{"compound": "Co1 P1 W1", "space_group": "Pnma", "method": "revPBE", "theoretical band gap [eV]": 0.0}
{"compound": "ordered Ge0.5Si0.5SSe", "space_group": "C2", "system": "uniaxial strain ∥ [001]: +1%", "method": "GW (G₀W₀@PBEsol)", "theoretical band gap [eV]": 2.8}
{"compound": "MnHgSe2", "space_group": "Cm", "method": "PBE0", "theoretical band gap [eV]": 1.7}
{"compound": "Ga3 Rb1", "space_group": "I-4m2", "system": "under biaxial strain of +1.2% in the (100) plane", "method": "HSE06@PBE", "remark": "doubtful: the step to a band edge, which was taken from another method's bands, may not hold here", "theoretical band gap [eV]": 0.4}